First-principles data

With r²SCAN, we obtain for orthorhombic In3Mg5 (#69) a G-modulus of 21.8 GPa, a Young's modulus of 56.5 GPa, a lateral contraction ratio ν of 0.30, a crystal density of 4.29 g/cm3, a bulk modulus (K) of 46.3 GPa and a universal elastic anisotropy (AU) of 0.21.
Calculations on cubic Co24Fe5 (#217) with r²SCAN yield a G-modulus of 70.9 GPa, a Young's modulus of 191 GPa, a lateral contraction ratio ν of 0.35, a crystal density of 8.80 g/cm3, a bulk modulus (K) of 210 GPa and a universal elastic anisotropy (AU) of 0.37.
Calculations on In6GaSn (P-1) with r²SCAN yield a G-modulus of 9.6 GPa, a Young's modulus of 26.7 GPa, a lateral contraction ratio ν of 0.40, a crystal density of 7.03 g/cm3, a bulk modulus (K) of 43.0 GPa and a universal elastic anisotropy (AU) of 4.1.
Calculations on YSi3 (Cmcm) with r²SCAN yield a G-modulus of 65.4 GPa, a Young's modulus of 158 GPa, a lateral contraction ratio ν of 0.21, a crystal density of 3.78 g/cm3, a bulk modulus (K) of 90.6 GPa and a universal elastic anisotropy (AU) of 0.15.
With r2SCAN+rVV10, we obtain for BS2 (P21/c) a G-modulus of 10.9 GPa, a Young's modulus of 27.0 GPa, a lateral contraction ratio ν of 0.25, a crystal density of 2.04 g/cm3, a bulk modulus (K) of 13.8 GPa and a universal elastic anisotropy (AU) of 4.5. In experiments on BS2 (phase not stated), the density is 1.96 g/cm³.
With r²SCAN, we obtain for hexagonal Mn6ScSi6 (#191) a G-modulus of 127 GPa, a Young's modulus of 303 GPa, a lateral contraction ratio ν of 0.19, a crystal density of 5.35 g/cm3, a bulk modulus (K) of 163 GPa and a universal elastic anisotropy (AU) of 0.08.
Calculations on monoclinic HO5Rb5Si (#12) with r²SCAN yield a G-modulus of 14.3 GPa, a Young's modulus of 37.5 GPa, a lateral contraction ratio ν of 0.31, a crystal density of 3.90 g/cm3, a bulk modulus (K) of 32.4 GPa and a universal elastic anisotropy (AU) of 0.34.
With r²SCAN, we obtain for monoclinic GdO8RbW2 (#15) a G-modulus of 46.4 GPa, a Young's modulus of 121 GPa, a lateral contraction ratio ν of 0.30, a crystal density of 7.51 g/cm3, a bulk modulus (K) of 98.0 GPa and a universal elastic anisotropy (AU) of 0.47.
Calculations on rhombohedral Lu6O12U (#148) with r²SCAN yield a G-modulus of 63.0 GPa, a Young's modulus of 166 GPa, a lateral contraction ratio ν of 0.32, a crystal density of 9.69 g/cm3, a bulk modulus (K) of 155 GPa and a universal elastic anisotropy (AU) of 0.83.
With r2SCAN+rVV10, we obtain for triclinic C2H8N4O4Se (#2) a G-modulus of 9.4 GPa, a Young's modulus of 24.6 GPa, a lateral contraction ratio ν of 0.31, a crystal density of 2.18 g/cm3, a bulk modulus (K) of 16.8 GPa and a universal elastic anisotropy (AU) of 3.9.
With r²SCAN, we obtain for tetragonal Ge4La2MgPt3 (#115) a G-modulus of 48.3 GPa, a Young's modulus of 127 GPa, a lateral contraction ratio ν of 0.32, a crystal density of 9.81 g/cm3, a bulk modulus (K) of 117 GPa and a universal elastic anisotropy (AU) of 0.32.
With r²SCAN, we obtain for La3Mg4Si4 (Immm) a G-modulus of 46.2 GPa, a Young's modulus of 112 GPa, a lateral contraction ratio ν of 0.21, a crystal density of 4.01 g/cm3, a bulk modulus (K) of 63.4 GPa and a universal elastic anisotropy (AU) of 0.10.